1. MoTi, (010) film, slab thickness ca. 12 Å, Miller indices {110} in the underlying cubic lattice, Ta substitution at the outermost Ti positions: optB88-vdW density of states N(E) averaged over approximately E$_F$ ± 0.2 eV 1.101 states/eV per atom
2. B11 TiAg (P4/nmm): GGA-PBE density of states N(E) averaged over approximately E$_F$ ± 0.2 eV 0.471 states/eV per atom, mean Fermi velocity ⟨v$_F$⟩ 3.894 10⁵ m/s